At the r²SCAN level, Zr3TiTa16N24 (P312) shows a density of 11.98 g/cc and a DOS at the Fermi level of 0.05 per eV per atom.

According to r²SCAN, InCrS3 (R-3) has a density of 4.46 g/cc, an E_hull (compound itself excluded from the hull) of 31 meV per atom and a cohesive energy (E_coh) of 3.81 eV atom⁻¹.

According to r²SCAN, Sc3Zr2N5 (I4/mmm) has a density of 5.53 g/cc, an E_hull (compound itself excluded from the hull) of 1 meV per atom, a cohesive energy (E_coh) of 6.86 eV atom⁻¹ and a DOS at the Fermi level of 0.19 per eV per atom.

According to r²SCAN, MnGe2O6 (Pnnm) has a density of 5.88 g/cc, an E_hull (compound itself excluded from the hull) of 3 meV per atom and a cohesive energy (E_coh) of 4.99 eV atom⁻¹.

At the r2SCAN+U level, Nb3V3O8 (P-1) shows a density of 5.95 g/cc and an E_hull (compound itself excluded from the hull) of 65 meV per atom.

According to r²SCAN, Cs2WO2F4 (Cm) has a density of 5.38 g/cc, an E_hull (compound itself excluded from the hull) of -76 meV per atom and a cohesive energy (E_coh) of 4.97 eV atom⁻¹.

According to r2SCAN+U, NiCr2O7 (P21) has a density of 3.05 g/cc and an E_hull (compound itself excluded from the hull) of 33 meV per atom.

At the r²SCAN level, B9C2N9 (R3m) shows a density of 3.50 g/cc, an E_hull (compound itself excluded from the hull) of 109 meV per atom and a cohesive energy (E_coh) of 6.83 eV atom⁻¹.

At the r2SCAN+rVV10 level, Sr3Hf2S7 (Pnma) (spin polarization neglected) shows a density of 4.74 g/cc and a cohesive energy (E_coh) of 5.54 eV atom⁻¹.

According to r²SCAN, ZnPt2O3 (I-4m2) has a density of 11.07 g/cc, an E_hull (compound itself excluded from the hull) of 106 meV per atom and a cohesive energy (E_coh) of 4.32 eV atom⁻¹.

At the r²SCAN level, HgSb2 (Pna2_1) shows a density of 6.86 g/cc, an E_hull (compound itself excluded from the hull) of 48 meV per atom and a cohesive energy (E_coh) of 1.80 eV atom⁻¹.

According to r²SCAN, LaAg8Sn4 (I4/mcm) has a density of 8.72 g/cc, an E_hull (compound itself excluded from the hull) of 52 meV per atom, a cohesive energy (E_coh) of 3.20 eV atom⁻¹ and a DOS at the Fermi level of 0.29 per eV per atom.

At the r2SCAN+U level, Rb2NpO4 (I4/mmm) shows a density of 6.01 g/cc.

At the r2SCAN+U level, MgNiO2 (R-3m) shows a density of 5.18 g/cc and an E_hull (compound itself excluded from the hull) of 15 meV per atom.

At the r²SCAN level, InS (Pnnm) shows a density of 4.91 g/cc, an E_hull (compound itself excluded from the hull) of -37 meV per atom and a cohesive energy (E_coh) of 3.38 eV atom⁻¹. Experiment gives it a density of 5.2 g/cm³ (orthorhombic, 298 K).

At the vdW-DF3-opt2 level, GeTa2SbS4 (P-3m1) shows a density of 7.06 g/cc, an E_hull (compound itself excluded from the hull) of 62 meV per atom and a DOS at the Fermi level of 0.25 per eV per atom.

According to GGA-PBEsol, Li4C4Sb (P21/m) has a density of 2.84 g/cc, an E_hull (compound itself excluded from the hull) of 54 meV per atom and a DOS at the Fermi level of 0.19 per eV per atom.

According to r2SCAN+rVV10, Tl2SnSe2 (R-3m) has a density of 7.68 g/cc, an E_hull (compound itself excluded from the hull) of 24 meV per atom, a cohesive energy (E_coh) of 3.12 eV atom⁻¹ and a DOS at the Fermi level of 0.02 per eV per atom.

According to r²SCAN, Ni2Co3O9 (P-1) has a density of 5.99 g/cc, an E_hull (compound itself excluded from the hull) of 39 meV per atom, a cohesive energy (E_coh) of 4.57 eV atom⁻¹ and a DOS at the Fermi level of 0.32 per eV per atom.

According to r²SCAN, Cu3GaS4 (P3m1) has a density of 4.52 g/cc, a cohesive energy (E_coh) of 3.65 eV atom⁻¹ and a DOS at the Fermi level of 0.226 per eV per atom.

At the r²SCAN level, Cu3Be (P4/mmm) shows a density of 7.90 g/cc, an E_hull (compound itself excluded from the hull) of 11 meV per atom, a cohesive energy (E_coh) of 3.92 eV atom⁻¹ and a DOS at the Fermi level of 0.27 per eV per atom.

According to r2SCAN+U, MnTiSiO5 (C2/c) has a density of 3.98 g/cc and an E_hull (compound itself excluded from the hull) of 36 meV per atom.

At the r²SCAN level, LaMo6S8 (R-3) shows a density of 5.71 g/cc, an E_hull (compound itself excluded from the hull) of -62 meV per atom, a cohesive energy (E_coh) of 5.21 eV atom⁻¹ and a DOS at the Fermi level of 0.46 per eV per atom.

According to r²SCAN, Zr3NiO (Cmcm) has a density of 7.21 g/cc, an E_hull (compound itself excluded from the hull) of -25 meV per atom, a cohesive energy (E_coh) of 6.31 eV atom⁻¹ and a DOS at the Fermi level of 0.63 per eV per atom.

According to r2SCAN+rVV10, MgCd2Sb6 (F222) has a density of 5.79 g/cc, an E_hull (compound itself excluded from the hull) of 26 meV per atom and a cohesive energy (E_coh) of 2.46 eV atom⁻¹.

According to r²SCAN, YMg4Nb3 (P4/mmm) has a density of 4.41 g/cc, an E_hull (compound itself excluded from the hull) of 97 meV per atom, a cohesive energy (E_coh) of 3.74 eV atom⁻¹ and a DOS at the Fermi level of 0.74 per eV per atom.

At the r²SCAN level, Zr12O23 (P1) shows a density of 5.74 g/cc, an E_hull (compound itself excluded from the hull) of 30 meV per atom and a cohesive energy (E_coh) of 7.48 eV atom⁻¹.

At the r²SCAN level, Ti4Al7B24 (P6mm) shows a density of 3.51 g/cc, an E_hull (compound itself excluded from the hull) of 54 meV per atom, a cohesive energy (E_coh) of 5.87 eV atom⁻¹ and a DOS at the Fermi level of 0.11 per eV per atom.

According to r²SCAN, K2Na4AlO3 (P-1) has a density of 1.33 g/cc, an E_hull (compound itself excluded from the hull) of 138 meV per atom, a cohesive energy (E_coh) of 3.24 eV atom⁻¹ and a DOS at the Fermi level of 0.22 per eV per atom.

At the r2SCAN+rVV10 level, Au3AsS3 (P-3m1) shows a density of 6.72 g/cc, an E_hull (compound itself excluded from the hull) of 46 meV per atom and a cohesive energy (E_coh) of 3.45 eV atom⁻¹.

At the r²SCAN level, RaN4 (Pnma) shows a density of 5.38 g/cc, an E_hull (compound itself excluded from the hull) of 52 meV per atom, a cohesive energy (E_coh) of 4.40 eV atom⁻¹ and a DOS at the Fermi level of 0.41 per eV per atom.

According to r²SCAN, AcN (Fm-3m) has a density of 9.44 g/cc, an E_hull (compound itself excluded from the hull) of 5 meV per atom and a cohesive energy (E_coh) of 5.44 eV atom⁻¹.